{"formula": "C14H12ClCoN11", "sg": "P21", "xc": "r2SCAN+rVV10", "11 component of the elastic stiffness tensor in Voigt notation [GPa]": 50.7, "12 component of the elastic stiffness tensor in Voigt notation [GPa]": 8.1, "13 component of the elastic stiffness tensor in Voigt notation [GPa]": 17.2, "22 component of the elastic stiffness tensor in Voigt notation [GPa]": 18.5, "23 component of the elastic stiffness tensor in Voigt notation [GPa]": 10.8, "33 component of the elastic stiffness tensor in Voigt notation [GPa]": 22.9}
{"formula": "In₃MnBr₅", "sg": "I4/mcm, tetragonal", "xc": "r2SCAN+U+rVV10", "shortest Mn–Br distance [Å]": 2.51, "shortest In–Br distance [Å]": 3.16}